First-principles data

crystal; space group; system; theory; remark; result
BaCu2Ni; R3m; -; DFT (PBEsol); -; "density of states within about 0.2 eV of the Fermi energy 0.559 states/eV per atom; Fermi velocity averaged over the Fermi surface 4.747 10⁵ m/s; Voigt–Reuss–Hill shear modulus 24.88 GPa; Young's modulus (Voigt–Reuss–Hill average) 66.18 GPa; C11 150.2 GPa; C12 56.42 GPa"
Ge8SiC; Imm2; -1.2% biaxial strain in the (001) plane; GFN1-xTB (tight binding); -; "density of states within about 0.2 eV of the Fermi energy 0.060 states/eV per atom; E_strain 2.576 meV atom⁻¹; mean in-plane stress σ∥ (positive = tensile) -1.587 GPa"
Ti2Zn2NiCuAl2; P-4m2; -; optB86b-vdW; -; density of states within about 0.2 eV of the Fermi energy 0.513 states/eV per atom
LaScGa2; P4/mmm; +0.5% uniaxial strain along [001]; DFT (LDA); -; "density of states within about 0.2 eV of the Fermi energy 0.593 states/eV per atom; Fermi velocity averaged over the Fermi surface 3.667 10⁵ m/s; E_strain 0.134 meV atom⁻¹; longitudinal stress in uniaxial tension (+) or compression (−) 0.425 GPa"
Au3PS4; P-43m; -; DFT (PBEsol); -; "density of states within about 0.2 eV of the Fermi energy 0.159 states/eV per atom; Voigt–Reuss–Hill shear modulus 8.18 GPa; Young's modulus (Voigt–Reuss–Hill average) 23.74 GPa; C11 90.51 GPa; C12 78.09 GPa; C44 9.83 GPa"
tantalum monocarbide; Cmcm; on the lattice of TaB; hybrid DFT (HSE06); -; "density of states within about 0.2 eV of the Fermi energy 0.388 states/eV per atom; Fermi velocity averaged over the Fermi surface 7.536 10⁵ m/s"
RhAgCu4; F-43m; -; DFT (PBEsol); -; "density of states within about 0.2 eV of the Fermi energy 0.438 states/eV per atom; Voigt–Reuss–Hill shear modulus 66.15 GPa; Young's modulus (Voigt–Reuss–Hill average) 175.9 GPa; C11 240.2 GPa; C12 137.8 GPa; C44 78.50 GPa"
Y2SiTe; I41/amd; -; hybrid DFT (HSE06); -; density of states within about 0.2 eV of the Fermi energy 0.086 states/eV per atom
ordered V3W0.5Mo0.5; P4/mmm; -; DFT (PBEsol); -; density of states within about 0.2 eV of the Fermi energy 1.383 states/eV per atom
Mg4LaCd; P4/mmm; -; DFT (r2SCAN); doubtful; density of states within about 0.2 eV of the Fermi energy 0.425 states/eV per atom
1T-germanium ditelluride; P-3m1; -; hybrid DFT (HSE06); -; "density of states within about 0.2 eV of the Fermi energy 0.558 states/eV per atom; Fermi velocity averaged over the Fermi surface 10.43 10⁵ m/s"
V4CP2N; P-3m1; -; LDA+SOC; -; density of states within about 0.2 eV of the Fermi energy 0.594 states/eV per atom
PbSi6C; P-42m; -; DFT (LDA); -; density of states within about 0.2 eV of the Fermi energy 0.157 states/eV per atom
Ca3La2; R-3m; at 4 GPa; hybrid DFT (HSE06); -; density of states within about 0.2 eV of the Fermi energy 0.874 states/eV per atom
MnPdNi4; F-43m; -; vdW-DF-cx; -; "density of states within about 0.2 eV of the Fermi energy 1.242 states/eV per atom; max. atomic spin moment ms 3.631 μB"
Ti5Re3; P4/mmm; -; DFT (LDA); -; density of states within about 0.2 eV of the Fermi energy 1.253 states/eV per atom
dicobalt nitride; Pnnm; +3.6% shear strain between [010] and [100]; DFT (r2SCAN); -; "density of states within about 0.2 eV of the Fermi energy 0.792 states/eV per atom; E_strain 5.461 meV atom⁻¹; shear stress component 5.473 GPa"
MoPdNi2Ge2; P4mm; -; DFT (PBEsol); -; density of states within about 0.2 eV of the Fermi energy 0.846 states/eV per atom
BaPdSiGe2; I4mm; +3% biaxial strain in the (100) plane; hybrid DFT (HSE06); -; "density of states within about 0.2 eV of the Fermi energy 0.315 states/eV per atom; E_strain 13.69 meV atom⁻¹; mean in-plane stress σ∥ (positive = tensile) 3.139 GPa"
CaCo2Si2; I4/mmm; -; WC; -; density of states within about 0.2 eV of the Fermi energy 0.430 states/eV per atom
Ga2Al2N3P; P3m1; at 5 GPa; DFT (PBEsol); -; density of states within about 0.2 eV of the Fermi energy 0.080 states/eV per atom
Fe4Ag5; I4/mmm; on the lattice of Fe4Pt5; DFT (PBEsol); -; "density of states within about 0.2 eV of the Fermi energy 0.549 states/eV per atom; degree of spin polarisation around EF -37.00 %; max. atomic spin moment ms 2.462 μB"
AlBNP; Pmm2; -3% biaxial strain in the (010) plane, other dimensions held; r²SCAN+D4; -; "density of states within about 0.2 eV of the Fermi energy 0.138 states/eV per atom; E_strain 24.96 meV atom⁻¹; mean in-plane stress σ∥ (positive = tensile) -12.41 GPa"
Cu7Si; Fm-3m; -; hybrid DFT (HSE06); doubtful: the k-mesh, or the interpolation on it, may be too coarse; density of states within about 0.2 eV of the Fermi energy 0.224 states/eV per atom